Calculated properties

crystal & case & functional & remark & reaction enthalpy at 298 K [eV] \\
\hline
the reaction TiI4(g) + 3/2 Si3H8(g) → TiSi2(s) + SiI4(g) + 3 H2(g) + 3/2 SiH4(g) & - & CCSD(T) with measured sublimation enthalpies and rev-vdW-DF2's formation energy of the solid & - & -1.16 \\
reaction 2 NiCp(NO)(g) + 3 Al(CH3)3(g) → Ni2Al3(s) + 2 CpH(g) + HCN(g) + 2 CO(g) + 1/2 N2(g) + 6 CH4(g) & - & CCSD(T) with measured sublimation enthalpies and rev-vdW-DF2's formation energy of the solid & - & -7.22 \\
reaction Ni(EtCp)2(g) + 5 CH3CH(CH3)OH(g) → Ni(s) + 5 CH3C(CH3)O(g) + 7 C2H4(g) & - & ωB97M-V with measured sublimation enthalpies & this method missed its lab check & 4.48 \\
reaction Ni(iPr-amd)2(g) + 2 SiH4(g) → NiSi2(s) + 2 CH3CH(CH3)NCHCH3(g) + 2 CH3CN(g) + C2H2(g) + 6 H2(g) & iPr-amd: N,N'-diisopropylacetamidinate & ωB97M-V with measured sublimation enthalpies and rev-vdW-DF2's formation energy of the solid & this method missed its lab check & 3.04 \\
reaction Ru(C6H6)(chd)(g) + Al(C2H5)3(g) → RuAl(s) + 2 C6H6(g) + 3 C2H4(g) + 5/2 H2(g) & chd: 1,3-cyclohexadiene & ωB97M(2) with measured sublimation enthalpies and rev-vdW-DF2's formation energy of the solid & the same calculation in ωB97M-V missed its lab check & 0.78 \\
reaction 31 Ni(acac)2(g) + 12 SiHCl3(g) + 43 H2(g) → Ni31Si12(s) + 62 CH2CCHCCH(g) + 36 HCl(g) + 124 H2O(g) & acac: acetylacetonate & CCSD(T) with measured sublimation enthalpies and rev-vdW-DF2's formation energy of the solid & - & 215.07 \\
reaction MoO2(acac)2(g) + 2 Si2H6(g) → Mo(s) + 2 CH3C(O)CHCCH2(g) + 4 SiO(g) + 7 H2(g) & acac: acetylacetonate & CCSD(T) with measured sublimation enthalpies & - & 7.71 \\
reaction Co(acac)3(g) + 2 SiHCl3(g) + 21/2 H2(g) → CoSi2(s) + 2 CH3CCH(g) + 9/2 C2H4(g) + 6 HCl(g) + 6 H2O(g) & acac: acetylacetonate & ωB97M-V with measured sublimation enthalpies and rev-vdW-DF2's formation energy of the solid & this method missed its lab check & 6.33 \\
reaction Ir(acac)3(g) + 3/4 CH3OH(g) → Ir(s) + 3 Hacac(g) + 3/4 CO(g) & Hacac: acetylacetone (enol), acac: acetylacetonate & ωB97M(2) with measured sublimation enthalpies & the same calculation in ωB97M-V missed its lab check & 0.36 \\
reaction Ta(CH3)3Cl2(g) + 35/4 SiH2Cl2(g) → TaSi2(s) + 15/4 SiCl4(g) + 3 SiH3CH3(g) + 2 H2(g) + 9/2 HCl(g) & - & ωB97M(2) with measured sublimation enthalpies and rev-vdW-DF2's formation energy of the solid & the same calculation in ωB97M-V missed its lab check & -0.06 \\
reaction Co(iPr-amd)2(g) + 3/2 chd(g) → Co(s) + 21/2 C2H4(g) + 4 HCN(g) & chd: 1,3-cyclohexadiene, iPr-amd: N,N'-diisopropylacetamidinate & ωB97M-V with measured sublimation enthalpies & this method missed its lab check & 11.21 \\
reaction Sc(Me-amd)3(g) + SiH4(g) → ScSi(s) + 3 C2H2(g) + 6 HCN(g) + 19/2 H2(g) & Me-amd: N,N'-dimethylacetamidinate & ωB97M(2) with measured sublimation enthalpies and rev-vdW-DF2's formation energy of the solid & the same calculation in ωB97M-V missed its lab check & 17.53 \\